Computed values

The reaction Zn(CH3)2(g) → ZnCH3* + CH3* (dissociative adsorption; ZnCH3 goes to the As atom and CH3 to the Ga atom) at a threefold atom at the trench's edge and the dimer atom that it bears (bare Ga and bare As) on GaAs(001)-β2(2×4), clean (in-plane supercell area 2.55 nm²) was studied in rev-vdW-DF2//r²SCAN+rVV10 (remark: not checked against measurements), where its E_ads of the unreacted molecule (negative = bound) equals -0.36 eV and its reaction energy from separated reactants to product equals -1.08 eV.
The reaction S(g) → S(surface) on initially unpassivated ruthenium (0001) surface with sulfur adsorbed to an areal density of 5.3 atoms/nm² (0.76 nm² slab cell) was studied in r²SCAN+rVV10 (remark: this method missed its lab check), where its mean energy of reaction for building up this coverage from zero equals -5.92 eV.
chlorine incorporated in place of oxygen in an amorphous oxide of In, Ga and Zn in the atomic ratio 2:3:1 (site: O, original coordination: 2 Ga (1.94, 2.06 Å) + 2 In (2.23, 2.37 Å), Fermi level: CBM, reference states: ½Cl2 and ½O2) was studied in r2SCAN (remark: a learned potential made the glass; not checked against measurements; one site in one model; in a larger cell the conduction band may take its electrons; includes a lasting rearrangement of the glass), where its E^f (q = -1) equals 2.46 eV.
Within LAK on r²SCAN geometries, an O atom (bonded to 1 In and 2 Ga; 3.05 Å from the defect) at an O vacancy holding one H (charge -1; as H on metal; the missing O was bonded to 1 In and 2 Ga; nearest metals Ga at 1.7 Å, Ga at 1.8 Å, In at 2.5 Å, Ga at 3.4 Å and Zn at 3.4 Å) in amorphous InGaZnO4 (cooled at 270 K/ps) (remark: such values missed their lab check; a learned potential made the glass; metals trap two of the electrons, and in HSE06 such forms are almost never as stable as charge +1; includes a lasting rearrangement of the glass) is found to have a ¹⁷O quadrupole coupling constant (C_Q) of 4.91 MHz.